DFT results

| Formula | Case | Theory | Remark | Result |
|---|---|---|---|---|
| isolated system of one neutral krypton atom and one neutral mercury atom | collision: head-on, energy: CM frame, electronic state: lowest found | scalar-relativistic r2SCAN | not checked against measurements | minimum approach distance at an energy of 1 eV 2.569 Å; minimum approach distance at an energy of 3 eV 2.220 Å; minimum approach distance at an energy of 10 eV 1.844 Å; minimum approach distance at an energy of 30 eV 1.530 Å; minimum approach distance at an energy of 100 eV 1.216 Å; minimum approach distance at an energy of 300 eV 0.962 Å |
| isolated system of one neutral zinc atom and one neutral rhodium atom | collision: head-on, energy: CM frame, electronic state: lowest found | scalar-relativistic CCSD(T) | not checked against measurements | minimum approach distance at an energy of 1000 eV 0.612 Å |
| isolated system of one neutral germanium atom and one neutral krypton atom | collision: head-on, energy: CM frame, electronic state: lowest found | scalar-relativistic ωB97M-V | not checked against measurements | minimum approach distance at an energy of 1 eV 2.273 Å; minimum approach distance at an energy of 3 eV 2.002 Å; minimum approach distance at an energy of 10 eV 1.685 Å; minimum approach distance at an energy of 30 eV 1.395 Å; minimum approach distance at an energy of 100 eV 1.083 Å; minimum approach distance at an energy of 300 eV 0.827 Å |
| an isolated pair of neutral Zn and Te atoms | lowest electronic state found, head-on collision, by centre-of-mass energy | scalar-relativistic LDA | not checked against measurements | minimum approach distance at an energy of 1 eV 1.859 Å; minimum approach distance at an energy of 3 eV 1.760 Å; minimum approach distance at an energy of 10 eV 1.579 Å; minimum approach distance at an energy of 30 eV 1.359 Å; minimum approach distance at an energy of 100 eV 1.101 Å; minimum approach distance at an energy of 300 eV 0.878 Å |
| an isolated pair of neutral Zr and Sn atoms | lowest electronic state found, head-on collision, by centre-of-mass energy | scalar-relativistic LDA | not checked against measurements | minimum approach distance at an energy of 1 eV 1.986 Å; minimum approach distance at an energy of 3 eV 1.906 Å; minimum approach distance at an energy of 10 eV 1.732 Å; minimum approach distance at an energy of 30 eV 1.497 Å; minimum approach distance at an energy of 100 eV 1.203 Å; minimum approach distance at an energy of 300 eV 0.939 Å |
| isolated system of one neutral nitrogen atom and one neutral rhodium atom | collision: head-on, energy: CM frame, electronic state: lowest found | scalar-relativistic LDA | not checked against measurements | minimum approach distance at an energy of 1000 eV 0.4258 Å; minimum approach distance at an energy of 3000 eV 0.2769 Å |
| isolated system of one neutral chromium atom and one neutral silver atom | collision: head-on, energy: CM frame, electronic state: lowest found | scalar-relativistic ωB97M-V | not checked against measurements | minimum approach distance at an energy of 1000 eV 0.603 Å; minimum approach distance at an energy of 3000 eV 0.4213 Å |
| an isolated pair of neutral Ca and Br atoms | lowest electronic state found, head-on collision, by centre-of-mass energy | scalar-relativistic MP2 | not checked against measurements | minimum approach distance at an energy of 1000 eV 0.540 Å |